Calculated properties

Q: What does LC-ωPBE-D3(BJ)/SMD//B3LYP-D4 give for the aqueous oxidation of the Si-Si bond of Si(OH)-Si at a corner of a ten-atom cage cut from silicon and capped with H, as on a (111) face (a cluster model of silicon) by HO2⁻ (3 further explicit waters, etchant at 1 mol/L, multistep oxidation) (remark: this method missed its lab check)?
A: The Δ‡G at 25 °C (greatest increase from the reactants or any preceding local minimum) is 51.0 kJ mol⁻¹ and the log₁₀(k_TST/s⁻¹) per bond (25 °C, [etchant] = 1 M) is 3.9.

Task: estimate the ωB97M-V/SMD//B3LYP-D4 result for water attack on cluster-modeled SiO2 (Si(OSiH3)(OH)2-OSiH3) with Si-O bond rupture in aqueous solution (alt. to lowest path found, associative mechanism, pure H₂O, 3 additional explicit H₂O) (remark: this method missed its lab check).
Answer: Δ‡G at 25 °C (greatest increase from the reactants or any preceding local minimum) 93.7 kJ mol⁻¹

Task: estimate the r²SCAN-D4/SMD//B3LYP-D4 result for rupture of the Si–O bond of Si(OH)2F-OSiH3 (a molecular model of SiO2) by H2PO4⁻-assisted water attack in aqueous medium (microsolvated by 3 extra waters, 1 mol/L etchant, associative route, not the most favorable path found) (remark: this method missed its lab check).
Answer: Δ‡G at 25 °C (greatest increase from the reactants or any preceding local minimum) 56.1 kJ mol⁻¹

Q: What does ωB97M-V/SMD//B3LYP-D4 give for the aqueous cleavage of the Si-F bond of Si(OH)3-F by acid hydrolysis with H3O⁺ (3 further explicit waters, etchant at 1 mol/L, associative path) (remark: this method missed its lab check; probably too high, as the hydronium must stay beside the bond)?
A: The Δ‡G at 25 °C (greatest increase from the reactants or any preceding local minimum) is 97.9 kJ mol⁻¹, the log₁₀(k_TST/s⁻¹) per bond (25 °C, [etchant] = 1 M) is -4.4 and the log k2 (Eyring, per bond, k2 in M⁻¹ s⁻¹, 25 °C, infinite dilution) is -4.4.

Task: estimate the LC-ωPBE-D3(BJ)/SMD//B3LYP-D4 result for the aqueous cleavage of the Si-F bond of Si(OSiH3)3-F (a cluster model of fluorinated SiO2) by water (helped by H3PO4) (3 further explicit waters, etchant at 1 mol/L, associative path) (remark: this method missed its lab check).
Answer: Δ‡G at 25 °C (greatest increase from the reactants or any preceding local minimum) 67.7 kJ mol⁻¹ and log₁₀(k_TST/s⁻¹) per bond (25 °C, [etchant] = 1 M) 0.9

Q: What does ωB97M-V/SMD//B3LYP-D4 give for the reaction in which peracetic acid oxidizes the Ge–Sn bond of the GeSn model cluster GeF3–SnH3 in water (reactants plus 3 explicit H2O, etchant conc. 1 M, multistep oxidative route) (remark: this method missed its lab check)?
A: The free energy of activation ΔG_act (25 °C, max. rise from reactants or any prior minimum, even off-path) is 80.2 kJ mol⁻¹, the log₁₀(k_TST/s⁻¹) per bond (25 °C, [etchant] = 1 M) is -1.2 and the log k2 (Eyring, per bond, k2 in M⁻¹ s⁻¹, 25 °C, infinite dilution) is -1.2.

Q: What does ωB97M-V/SMD//B3LYP-D4 give for the cleavage of the Si–O bond by aqueous HF2⁻ in the Si(OSiH3)2Cl-OSiH3 cluster model of SiO2 (explicit solvation by 3 further H2O, 1 mol dm⁻³ etchant, by an associative mechanism) (remark: this method missed its lab check)?
A: The Δ‡G at 25 °C (greatest increase from the reactants or any preceding local minimum) is 44.5 kJ mol⁻¹, the log₁₀(k_TST/s⁻¹) per bond (25 °C, [etchant] = 1 M) is 5.0 and the log k2 (Eyring, per bond, k2 in M⁻¹ s⁻¹, 25 °C, infinite dilution) is 5.0.

Q: What does LC-ωPBE-D3(BJ)/SMD//B3LYP-D4 give for the aqueous cleavage of the Si-Si bond of Si(GeH3)2(OH)-SiH3 (a cluster model of SiGe) by HF (3 further explicit waters, etchant at 1 mol/L, associative path) (remark: this method missed its lab check)?
A: The Δ‡G at 25 °C (greatest increase from the reactants or any preceding local minimum) is 111.8 kJ mol⁻¹ and the log₁₀(k_TST/s⁻¹) per bond (25 °C, [etchant] = 1 M) is -6.8.

Q: What does r²SCAN-D4/SMD//B3LYP-D4 give for Zr–N bond cleavage in Zr(OH)3-NH2 (a cluster model of an oxidized zirconium nitride surface) by OH⁻ in aqueous solution (3 extra explicit H2O, [etchant] = 1 M, hydrolysis pathway) (remark: this method missed its lab check; the metal has fewer neighbors than in many solids, so may react far more easily than its film; the metal may hold too few waters; ωB97M-V's barriers on metals are below measured ones)?
A: The Δ‡G at 25 °C (greatest increase from the reactants or any preceding local minimum) is 35.8 kJ mol⁻¹ and the log₁₀(k_TST/s⁻¹) per bond (25 °C, [etchant] = 1 M) is 6.5.

Q: What does r²SCAN-D4/SMD//B3LYP-D4 give for the aqueous cleavage of the Si-C bond of Si(OH)3-C≡CH (a cluster model of a low-k film, as made or after a plasma) by F⁻ (microsolvated by 3 extra waters, 1 mol/L etchant, associative route, not the most favorable path found) (remark: this method missed its lab check)?
A: The Δ‡G at 25 °C (greatest increase from the reactants or any preceding local minimum) is 54.4 kJ mol⁻¹.

Task: estimate the PBE0-D3(BJ)/SMD//B3LYP-D4 result for the aqueous cleavage of the Sn-O bond of Sn(CH3)(OH)2-OSn(OH)2CH3 (a cluster model of a tin-oxo resist) by HO2⁻ (keeping its O-O bond) (microsolvated by 3 extra waters, 1 mol/L etchant, metal binds the entering ligand first) (remark: this method missed its lab check; rough, as its top isn't a saddle; the metal has fewer neighbors than in many solids, so may react far more easily than its film; the metal may hold too few waters; ωB97M-V's barriers on metals are below measured ones; forms with a further bridge, which can be much lower, were left out).
Answer: Δ‡G at 25 °C (greatest increase from the reactants or any preceding local minimum) 30.9 kJ mol⁻¹ and log₁₀(k_TST/s⁻¹) per bond (25 °C, [etchant] = 1 M) 7.4

Q: What does ωB97M-V/C-PCM//B3LYP-D4 give for the Ge-H cleavage reaction between the HF2⁻ anion and SiGe in aqueous media (cluster model: GeH(SiH3)(OH)-H) (explicit solvation by 3 further H2O, 1 mol dm⁻³ etchant, by an associative mechanism) (remark: this method missed its lab check; ωB97M-V's barriers for Ge and SiGe are far above those from measured etch rates)?
A: The Δ‡G at 25 °C (greatest increase from the reactants or any preceding local minimum) is 118.5 kJ mol⁻¹ and the log₁₀(k_TST/s⁻¹) per bond (25 °C, [etchant] = 1 M) is -8.0.

Task: estimate the ωB97M-V/SMD//B3LYP-D4 result for the aqueous cleavage of the Si-Si bond of SiH2(OH)-SiH2BH3⁻ (a cluster model of boron-doped silicon) by HF2⁻ (explicit solvation by 3 further H2O, 1 mol dm⁻³ etchant, by an associative mechanism) (remark: this method missed its lab check; continuum solvation is poor at so high a charge).
Answer: Δ‡G at 25 °C (greatest increase from the reactants or any preceding local minimum) 133.1 kJ mol⁻¹, log₁₀(k_TST/s⁻¹) per bond (25 °C, [etchant] = 1 M) -10.5 and log k2 (Eyring, per bond, k2 in M⁻¹ s⁻¹, 25 °C, infinite dilution) -10.5

Task: estimate the r²SCAN-D4/SMD//B3LYP-D4 result for acid hydrolysis of the Ge–O bond in the GeO2 cluster model Ge(OH)F2-OGe(OH)3 by aqueous H3O⁺ (microsolvated by 3 extra waters, 1 mol/L etchant, associative route, not the most favorable path found) (remark: this method missed its lab check; probably too high, as the hydronium must stay beside the bond).
Answer: Δ‡G at 25 °C (greatest increase from the reactants or any preceding local minimum) 48.9 kJ mol⁻¹

Q: What does LC-ωPBE-D3(BJ)/SMD//B3LYP-D4 give for the aqueous cleavage of the Si-F bond of Si(OSiH3)2(OH)-F (a cluster model of fluorinated SiO2) by OH⁻ (microsolvated by 3 extra waters, 1 mol/L etchant, associative route, not the most favorable path found) (remark: this method missed its lab check)?
A: The Δ‡G at 25 °C (greatest increase from the reactants or any preceding local minimum) is 69.9 kJ mol⁻¹.

Task: estimate the ωB97M-V/C-PCM//B3LYP-D4 result for the aqueous cleavage of the Si-O bond of SiH2(SiH3)-OH (a cluster model of silicon) by HF with H3O⁺ (+3 explicit H2O, [preassociated etchant] = 1 M, direct path, no adduct, not the lowest found) (remark: this method missed its lab check).
Answer: Δ‡G at 25 °C (greatest increase from the reactants or any preceding local minimum) 53.0 kJ mol⁻¹

Q: What does ωB97M-V/SMD//B3LYP-D4 give for Si–Si bond scission by HF2⁻ in water for the silicon model cluster Si(OH)3–SiH2OH (explicit solvation by 3 further H2O, 1 mol dm⁻³ etchant, by an associative mechanism) (remark: this method missed its lab check)?
A: The Δ‡G at 25 °C (greatest increase from the reactants or any preceding local minimum) is 60.9 kJ mol⁻¹, the log₁₀(k_TST/s⁻¹) per bond (25 °C, [etchant] = 1 M) is 2.1 and the log k2 (Eyring, per bond, k2 in M⁻¹ s⁻¹, 25 °C, infinite dilution) is 2.1.

Q: What does r²SCAN-D4/SMD//B3LYP-D4 give for the aqueous cleavage of the Sn-O bond of Sn(OH)3-OIn(OH)2(H2O) (a cluster model of an oxide of In, Ga, Zn or Sn, such as IGZO or ITO) by water (hydrolyzed in pure water, 3 more waters included explicitly) (remark: this method missed its lab check; the metal has fewer neighbors than in many solids, so may react far more easily than its film; the metal may hold too few waters; ωB97M-V's barriers on metals are below measured ones; forms with a further bridge, which can be much lower, were left out)?
A: The Δ‡G at 25 °C (greatest increase from the reactants or any preceding local minimum) is 49.2 kJ mol⁻¹ and the per-bond log10 TST rate (rate in s⁻¹) in water alone at T = 25 °C is 4.2.

Q: What does ωB97M-V/C-PCM//B3LYP-D4 give for Hf–N bond scission by HCl(aq) in the Hf(OH)3-NH2 cluster model of an oxidized Hf nitride surface (reactants plus 3 explicit H2O, preformed etchant complex conc. 1 M, incoming group attaches to the metal first) (remark: this method missed its lab check; the metal has fewer neighbors than in many solids, so may react far more easily than its film; the metal may hold too few waters; ωB97M-V's barriers on metals are below measured ones)?
A: The Δ‡G at 25 °C (greatest increase from the reactants or any preceding local minimum) is 66.1 kJ mol⁻¹ and the lg(k/s⁻¹) per bond from Eyring theory at 25 °C and c(preassociated etchant) = 1 mol/L is 1.2.

Task: estimate the r²SCAN-D4/SMD//B3LYP-D4 result for the aqueous reaction Si(NH2)(OH)2-NHSiH3 + F⁻ (Si–N cleavage, SiN_x cluster model) (microsolvated by 3 extra waters, 1 mol/L etchant, associative route, not the most favorable path found) (remark: this method missed its lab check; ωB97M-V's Si-N barriers are far below those from measured etch rates).
Answer: Δ‡G at 25 °C (greatest increase from the reactants or any preceding local minimum) 60.3 kJ mol⁻¹

Q: What does ωB97M-V/SMD//B3LYP-D4 give for the reaction of HF with Si(OSiH3)2Cl–OSiH3 (model compound for SiO2) that cleaves the Si–O linkage in aqueous solution (explicit solvation by 3 further H2O, 1 mol dm⁻³ etchant, by an associative mechanism) (remark: this method missed its lab check)?
A: The Δ‡G at 25 °C (greatest increase from the reactants or any preceding local minimum) is 52.6 kJ mol⁻¹, the log₁₀(k_TST/s⁻¹) per bond (25 °C, [etchant] = 1 M) is 3.6 and the log k2 (Eyring, per bond, k2 in M⁻¹ s⁻¹, 25 °C, infinite dilution) is 3.6.

Task: estimate the r²SCAN-D4/SMD//B3LYP-D4 result for the aqueous cleavage of the Si-Cl bond of Si(OH)3-Cl by HF2⁻ (3 further explicit waters, etchant at 1 mol/L, an alternative to the lowest path found, direct path with no adduct) (remark: this method missed its lab check).
Answer: Δ‡G at 25 °C (greatest increase from the reactants or any preceding local minimum) 35.8 kJ mol⁻¹

Task: estimate the ωB97M-V/SMD//B3LYP-D4 result for HF-induced splitting of TiF3-OTi(OH)3 (TiO2 model cluster) at its Ti–O bond with H3O⁺ as co-reactant under aqueous conditions (reactants plus 3 explicit H2O, preformed etchant complex conc. 1 M, incoming group attaches to the metal first) (remark: this method missed its lab check; the metal has fewer neighbors than in many solids, so may react far more easily than its film; the metal may hold too few waters; ωB97M-V's barriers on metals are below measured ones; forms with a further bridge, which can be much lower, were left out).
Answer: Δ‡G at 25 °C (greatest increase from the reactants or any preceding local minimum) 41.8 kJ mol⁻¹ and lg(k/s⁻¹) per bond from Eyring theory at 25 °C and c(preassociated etchant) = 1 mol/L 5.5

Q: What does PBE0-D3(BJ)/SMD//B3LYP-D4 give for the H3O⁺-assisted cleavage of the Si–N bond of SiF3-N(SiH3)2 (a Si3N4 model cluster) by HF in water (associative route in 1 M pre-associated etchant with 3 extra explicit solvent waters, an alternative to the lowest-lying route located) (remark: this method missed its lab check; ωB97M-V's Si-N barriers are far below those from measured etch rates)?
A: The Δ‡G at 25 °C (greatest increase from the reactants or any preceding local minimum) is 53.9 kJ mol⁻¹.